{"compound": "EuGd3C2Cl3", "space_group": "P21/m, No. 11", "method": "PBE", "density [g cm⁻³]": 5.98, "formation energy with respect to competing phases [meV atom⁻¹]": 61, "atomization energy per atom [eV/atom]": 4.96, "density of states at the Fermi energy [per eV per atom]": 0.36}
{"compound": "β-BaZn2P2", "method": "r2SCAN+rVV10", "density [g cm⁻³]": 5.23, "formation energy with respect to competing phases [meV atom⁻¹]": 26, "atomization energy per atom [eV/atom]": 3.36}